Calculated properties

## GaAlP2 in No. 115, under biaxial strain of -2% in the (001) plane
WC results
directionally averaged hole effective mass (harmonic mean): 0.270 m_e
strain energy Es: 7.032 meV/atom
average in-plane stress (σxx + σyy)/2 (tensile > 0): -2.805 GPa

## zinc-blende BP in F-43m, +2.25% shear strain between [110] and [001]
GFN1-xTB (tight binding) results
directionally averaged hole effective mass (harmonic mean): 0.237 m_e
strain energy Es: 2.997 meV/atom
shear stress τ: 3.574 GPa

## HfNiGe in No. 216, (001) plane strained biaxially by -3.6%, remaining dimensions unchanged
WC results
directionally averaged hole effective mass (harmonic mean): 0.537 m_e
strain energy Es: 55.38 meV/atom
average in-plane stress (σxx + σyy)/2 (tensile > 0): -16.31 GPa

## wurtzite GaP in No. 186
LDA results
directionally averaged hole effective mass (harmonic mean): 0.251 m_e
experiment: GaP (F-43m): hole mass = 0.67 m_e (300 K)

## rock-salt KCl
PBE results
directionally averaged hole effective mass (harmonic mean): 1.789 m_e

## Li8Te3O in Pm-3m
PBEsol results
directionally averaged hole effective mass (harmonic mean): 0.606 m_e
ω_max(Γ) of the simulation cell: 488.8 cm^-1

## Pb2MoWO8 in No. 82
vdW-DF2 results
remark: doubtful
directionally averaged hole effective mass (harmonic mean): 1.732 m_e

## GaAlN2 in No. 160
PBE results
directionally averaged hole effective mass (harmonic mean): 0.476 m_e

## spinel MgGa2O4 in Fd-3m
GLLB-SC results
remark: doubtful
directionally averaged hole effective mass (harmonic mean): 1.623 m_e

## Sc2GaN3 in No. 139, uniaxially strained by -1.5% along [001]
PBEsol results
directionally averaged hole effective mass (harmonic mean): 0.352 m_e
VRH shear modulus G: 146.7 GPa
polycrystalline Young's modulus (Hill): 359.0 GPa
elastic modulus C11: 408.3 GPa
elastic modulus C12: 66.00 GPa

## YScGaN3 in No. 156
PBEsol results
directionally averaged hole effective mass (harmonic mean): 0.629 m_e
VRH shear modulus G: 79.94 GPa
polycrystalline Young's modulus (Hill): 210.9 GPa
elastic modulus C11: 347.2 GPa
elastic modulus C12: 140.1 GPa

## rock-salt CaS in Fm-3m
PBEsol results
directionally averaged hole effective mass (harmonic mean): 0.472 m_e
VRH shear modulus G: 41.91 GPa
polycrystalline Young's modulus (Hill): 102.5 GPa
elastic modulus C11: 138.9 GPa
elastic modulus C12: 23.02 GPa

## InAl2PAs2 in No. 119
r²SCAN results
directionally averaged hole effective mass (harmonic mean): 0.249 m_e

## sphalerite-type CdTe, (001) plane strained biaxially by +1.5%, remaining dimensions unchanged
WC results
directionally averaged hole effective mass (harmonic mean): 0.118 m_e
experiment: unstrained CdTe (F-43m): hole mass = 0.63 m_e

## wurtzite ZnO in No. 186, under biaxial strain of +1.2% in the (0001) plane
PBEsol results
directionally averaged hole effective mass (harmonic mean): 0.387 m_e
strain energy Es: 2.161 meV/atom
average in-plane stress (σxx + σyy)/2 (tensile > 0): 2.572 GPa
experiment: unstrained ZnO (P63mc): hole mass = 0.59 m_e (overall value)

## cubic CsGeBr3 in No. 221, lattice fixed to that of CsCdBr3
SCAN results
directionally averaged hole effective mass (harmonic mean): 0.059 m_e